Within r2SCAN on r2SCAN+rVV10 geometries, a surface W atom (bonded to 14 W; 2.2 Å below the surface's top heavy atom; one of 16 alike) of clean W(110) is found to have an atoms-in-molecules (AIM) charge on W in the ground state of 0.06 e and a Bader charge on core-ionised W, counting the hole's positive charge of -0.62 e.